Calculated properties

Compound & Symmetry & System & Theory & Remark & Result \\
\hline
amorphous oxide with a metal composition of In:Ga:Zn = 5:1:6 & - & O atom (bonded to 3 In; 3.79 Å from the defect) at an O vacancy (charge +2; the missing O was bonded to 4 In; nearest metals In at 1.8 Å, In at 2.2 Å, In at 2.2 Å, In at 2.8 Å and In at 3.6 Å) & HSE06 on r²SCAN geometries & such values missed their lab check; a learned potential made the glass; includes a lasting rearrangement of the glass & C_Q (e²qQ/h) of ¹⁷O 4.39 MHz \\
SiI* → I* + Si* on Cu(111) & - & - & RPBE//rev-vdW-DF2 & the saddle is mainly another motion than the bond's breaking & barrier height from the adsorbed reactant to the transition state 0.36 eV \\
B2 ScAg & Pm-3m & - & r²SCAN + Boltzmann transport & this method missed its lab check & ρ$_{ph}$(295 K) 19.2 μΩ-cm; ρ$_{ph}$(373 K) 24.4 μΩ-cm; ρ$_{ph}$(673 K) 44.2 μΩ-cm \\
CaRhIn4 & Pmma & r2SCAN structure, axes b < c < a & LAK & - & ρ₀λ product along a (constant mean free path approximation) 40.0 ×10⁻¹⁶ Ω m²; ρλ along the b axis at constant λ 20.2 ×10⁻¹⁶ Ω m²; ρ₀λ product along c (constant mean free path approximation) 35.5 ×10⁻¹⁶ Ω m²; ρ$_{0λ}$ from the directionally averaged conductivity in the constant-mean-free-path approximation 29.2 ×10⁻¹⁶ Ω m² \\
dried non-crystalline SiO$_2$ featuring exposed, strained Si sites and free OH groups at an areal density of 1.4 nm⁻² & - & reaction RuO4 → RuO4* (with its Ru=O added across a bond of the surface's Si, which opens), 1.45 nm² cell, gas at 10 Pa & transition-state theory on optB88-vdW//r²SCAN+rVV10 & r2SCAN+rVV10 missed its lab check on sticking probabilities; no saddle was found; one patch of a glass that a learned potential made; the slab has a lower form & log10 of the forward rate per site in s⁻¹ at 250 °C, ignoring the reverse reaction 4.3 \\
gaseous Ni(iPr-amd)⁻ & - & rearranged, anion of: (N,N'-diisopropylacetamidinato)nickel & ωB97M-V//ωB97X-D3(BJ) & spin-contaminated; lacks the spin-orbit correction & spin multiplicity of the ground state 1 \\
(431) twin boundary in θ-CuAl2 & - & - & DFT-r2SCAN & may include another fault beside the boundary & shortest Al–Al interatomic distance 2.59 Å; nearest-neighbor Al-Cu distance (shortest) 2.45 Å; shortest Cu–Cu interatomic distance 2.39 Å \\
the reaction MoCp(CO)2(NO)* + O* → Mo(cyclo[CCHCHCHCH])(CO)2(NO)* + OH* on Mo(111) & - & - & harmonic transition-state theory on optB88-vdW//rev-vdW-DF2 & the same calculation in rev-vdW-DF2 missed its lab check on barriers; further bonds break past the saddle & log10(k$_f$/s⁻¹) at 200 °C, per site at unit coverages 1.1; log10(k$_f$/s⁻¹) at 300 °C, per site at unit coverages 3.1; log10(k$_f$/s⁻¹) at 400 °C, per site at unit coverages 4.6; log10 of the reverse rate constant in s⁻¹ at 300 °C, per site at unit coverages 12.3 \\
cubic SrTiO3 & Pm-3m & Fe on Sr's site, with the pure elements as reservoirs & r²SCAN with HSE06 band edges & not checked against measurements & formation energy with the Fermi level at midgap 5.09 eV; favored charge state for the Fermi level at the gap center 1 e \\
zinc-blende BN & - & native nitrogen interstitial (N$_\text{i}$), charge +1, spin 1, about D2d symmetry, nucleus: B with 4 N at 1.49 to 1.57 Å, 1.49 Å from the atom with the most spin, mean of 4 alike & r²SCAN on HSE06 geometries & in a test radical the isotropic part was over 25% off the all-electron value & a$_{iso}$(¹¹B) 8.82 MHz; axial part b of the boron-11 hyperfine tensor (where A∥ = a + 2b) 4.35 MHz \\
surface step AlH(CH$_3$)$_2$* + TiF$_4$* → AlH(CH$_3$)$_2$F* + TiF$_3$* on the aluminum-terminated (110) face of Al$_3$Ti & - & - & harmonic transition-state theory on RPBE//rev-vdW-DF2 & - & log10(k$_f$/s⁻¹) at 200 °C, per site at unit coverages 4.8; log10(k$_f$/s⁻¹) at 300 °C, per site at unit coverages 6.4; log10(k$_f$/s⁻¹) at 400 °C, per site at unit coverages 7.5; log10 of the reverse rate constant in s⁻¹ at 300 °C, per site at unit coverages 6.9 \\
the gas-phase ligand exchange WOF4 + AlH3 → WH(O)F3 + AlH2F & - & - & PW6B95-D3(BJ)//ωB97X-D3(BJ) & not checked against measurements & H(TS) − ΣH(isolated starting reactants) at 298 K for step 2 of 2 on the singlet path -97.4 kJ mol⁻¹ \\
ZrO$_2$ with the monoclinic P21/c structure and dual cation substitution by Ba (3.12%) and Ta (6.25%) & - & stress-free, one quasi-random Zr29Ta2BaO64 cell & r²SCAN+rVV10 & not checked against measurements & Hill average of the bulk modulus, K$_H$ 162 GPa; arithmetic mean of the Voigt and Reuss shear moduli 90 GPa \\
the reaction CH2C(O)CHCHC(CC)CC* + O* → CH2C(O)CHCC(CC)CC* + OH* on Ru(10-11) & - & - & rev-vdW-DF2 & this method missed its lab check & activation energy relative to the separately adsorbed reactants 2.11 eV \\
B$_2$H$_6$ on OH/H-terminated Si(100)-(2×1), one of each per dimer, with the OH groups all on one side of the dimer row & - & coverage 0.85 per nm², intact & RPBE-D3//r²SCAN+rVV10 & not checked against measurements & adsorption energy, negative when adsorption is favourable -0.23 eV \\
an isolated pair of neutral Cd and Tl atoms & - & lowest electronic state found, head-on collision, by centre-of-mass energy & scalar-relativistic PBE0 & not checked against measurements & turning-point distance for a collision energy of 300 eV 1.023 Å; turning-point distance for a collision energy of 1000 eV 0.764 Å; turning-point distance for a collision energy of 3000 eV 0.561 Å \\